## Ni2Si (Pnma), Mn on Ni's site, the lowest of the inequivalent sites
optB86b-vdW on r²SCAN geometries results
remark: not checked against measurements
dissolution energy of Mn with elemental bulk Mn and Ni as reference states: 0.70 eV

## B₂Zr (P6/mmm, hexagonal), Ge interstitial (Geᵢ)
RPBE on r²SCAN geometries results
remark: not checked against measurements; may not be converged with the cell's size; it pushes an atom of B off its site
dissolution energy of Ge, referenced to bulk Ge: 8.43 eV

## Ti2CN (I41/amd), B trapped at a vacancy of Ti, B next to 1 N and 2 C, including the vacancy's formation, B taken from α-rhombohedral B, removed Ti referred to the pure element
PBEsol on rescaled r²SCAN geometries results
remark: not checked against measurements
solution energy E_sol excluding zero-point energy: 5.00 eV

## CHf (Fm-3m, cubic), Sn substituting for Hf (Sn_{Hf}), rich limits set by the pure elements or spontaneous vacancies, ignoring other compounds
RPBE on r²SCAN geometries results
remark: not checked against measurements
Sn impurity formation energy in the Hf-rich limit, referenced to bulk Sn: 5.06 eV
Sn impurity formation energy in the C-rich limit, referenced to bulk Sn: 3.94 eV

## amorphous La₂Si₂O₇ network, one triplet O2 molecule, at one cell's lowest site, centred 2.67 Å from the nearest atom of the undisturbed glass, closest contact O to O 2.65 Å
r²SCAN on r²SCAN+rVV10 geometries results
remark: not checked against measurements; a learned potential made the glass; the search can miss sites where the gas takes an electron or reacts
solution energy (relative to the free gas, negative if bound): 0.17 eV

## calcium interstitial in hydrogenated SiCN glass, 21 at.% hydrogen, charge +2, Fermi level at mid-gap, mean over cells' lowest sites
DD-PBE0 on r²SCAN geometries results
remark: not checked against measurements; the glass is a bond-switching model; the guest binds to a flaw of the glass in some cells; the glass settled further in some cells
E_sol vs. isolated Ca atom: -3.76 eV

## NV (P-6m2, hexagonal), Li substituting for vanadium (Li_{V}), rich limits set by the pure elements or spontaneous vacancies, ignoring other compounds
PBEsol on r²SCAN geometries results
remark: not checked against measurements
Li impurity formation energy in the V-rich limit, referenced to bulk Li: 3.13 eV
Li impurity formation energy in the N-rich limit, referenced to bulk Li: 0.37 eV

## extra Ir atom in organosilicate glass (SiCOH) with CH₂ as a quarter of its bridges, charge +2, Fermi level at mid-gap, mean over cells' lowest sites
DFT-r2SCAN results
remark: not checked against measurements; the glass is a bond-switching model; an electronic state is unsure
heat of solution relative to bulk Ir: 7.92 eV
E_sol vs. isolated Ir atom: 0.81 eV

## single interstitial Sn atom in a-Si₄O₅N₂, charge 0, mean over cells' lowest sites
DFT-r2SCAN results
remark: not checked against measurements; a learned potential made the glass
heat of solution relative to bulk Sn: 1.26 eV
E_sol vs. isolated Sn atom: -1.87 eV

## Au (Fm-3m, cubic), substitutional Cd dopant (Cd_{Au})
PBEsol on r²SCAN geometries results
remark: not checked against measurements
dissolution energy of Cd, referenced to bulk Cd: -0.59 eV

## AlCV₂ (P6₃/mmc, hexagonal), K substituting for vanadium (K_{V})
optB86b-vdW on r²SCAN geometries results
remark: not checked against measurements
dissolution energy of K with elemental bulk K and V as reference states: 7.20 eV

## an extra Ni atom in amorphous Hf2Si2O5N2, charge 0, mean over cells' lowest sites
r²SCAN+rVV10 on r²SCAN geometries results
remark: not checked against measurements; a learned potential made the glass
heat of solution relative to bulk Ni: 1.13 eV
E_sol vs. isolated Ni atom: -3.72 eV